First-principles data

marcasite-type ruthenium diarsenide [Pnnm, no. 58], Mn replacing Ru (MnRu), 1 of 8 replaced by PBE => lattice constant a 5.481 Å, lattice constant b 6.238 Å, lattice constant c 2.991 Å, mean distance from the doped site to its 6 nearest neighbours 2.448 Å, change in volume per atom -0.706 %